## GaNi2V in P4/mmm, #123
HSE06 hybrid DFT results
remark: doubtful: it includes the strain energy of another functional's geometry
ΔEf: -0.24 eV per atom

## BaSiF6 in R-3, #148
DFT (PBEsol) results
remark: doubtful: two programs disagree under PBEsol
optical transition energy (median): 16.89 eV

## baddeleyite (ZrO2)
r2SCAN meta-GGA results
CBM effective mass: 1.53 m₀

## Ni5RuSi6 in Pmm2, #25
DFT (PBEsol) results
ΔEf: -0.56 eV per atom

## PbCdO3 in R-3, #148, keeping the CdSnO3 lattice
DFT-LDA results
remark: doubtful: the gap is so narrow that the bands may be crossed or inverted
theoretical bandgap energy: 0.09 eV

## ZnMo in I4/mmm, #139, ε_biax = +1% in the (100) plane
r2SCAN meta-GGA results
V/N: 15.0 Å³ per atom

## C8H8I4 in P21/c, #14, keeping the C8H8Br4 lattice
HSEsol+SOC results
CBM effective mass: 1.40 m₀

## cinnabar-type HgTe, [0001] axis strained by -3.6%, remaining dimensions unchanged
DFT-LDA results
theoretical minimum vertical band gap: 0.578 eV
experiment: unstrained HgTe (F-43m): band gap 0.0 eV (300 K)

## Sc4PtAu2Ga in R-3m
DFT (PBEsol) results
lowest ω_opt(Γ) (< 0 if imaginary): 30.94 cm^-1

## Ti5Nb in P6/mmm
RPA@r²SCAN results
ΔEf: 0.06 eV per atom

## Al5N3As2 in Cm, #8
r2SCAN meta-GGA results
theoretical bandgap energy: 0.00 eV

## Pt6TaGe in P4/mmm, #123
optB88-vdW results
ΔEf: -0.43 eV per atom